{"compound": "Cs2TiCl2F4", "space_group": "C2/m", "method": "r2SCAN+rVV10", "electrons per atom (filled shells, Cs 5p)": 6.0, "band centre from the valence band top (filled shells, Cs 5p) [eV]": -5.47, "electrons per atom (filled shells, Ti 3d)": 1.9, "band centre from the valence band top (filled shells, Ti 3d) [eV]": -3.20, "electrons per atom (filled shells, Cl 3p)": 5.6, "band centre from the valence band top (filled shells, Cl 3p) [eV]": -0.60}
{"compound": "Pd6Cu2Ge", "space_group": "C2/m", "method": "DFT (r2SCAN)", "volume [Å³ per atom]": 14}
{"compound": "Na3Tl2NiO6", "space_group": "C2/m", "method": "hybrid DFT (HSE06)", "sizes of the largest moments within atomic spheres (Ni) [μB]": 0.95}
{"compound": "C6H11Cl2N3O10", "space_group": "P-1", "method": "r2SCAN+rVV10", "mean Bader basin volume (C) [Å³]": 9.6, "mean Bader basin volume (H) [Å³]": 3.3, "mean Bader basin volume (O) [Å³]": 16.4, "mean Bader basin volume (N) [Å³]": 12.0, "mean Bader basin volume (Cl) [Å³]": 5.5}